{"compound": "CdNpCl6", "space_group": "C2/m, No. 12", "method": "r2SCAN+rVV10", "hull distance [meV/atom]": 27, "E_coh [eV per atom]": 3.64, "volumetric mass density [g/cm³]": 4.25, "spin-orbit-corrected formation energy per atom [eV per atom]": -1.871}
{"compound": "β-Ga2O3", "system": "substitutional N impurity at the O site complexed with a substitutional N impurity at the O site (N_O–N_O)", "method": "PBE0", "binding energy E_b for N_O^{+} + N_O^{2+} → (N_O–N_O)^{3+} (> 0 is attractive) [eV]": 2.80, "binding energy E_b for N_O^{+} + N_O^{+} → (N_O–N_O)^{2+} (> 0 is attractive) [eV]": 2.47, "binding energy E_b for N_O^{0} + N_O^{0} → (N_O–N_O)^{0} (> 0 is attractive) [eV]": 1.92, "binding energy E_b for N_O^{-} + N_O^{-} → (N_O–N_O)^{2-} (> 0 is attractive) [eV]": -0.45}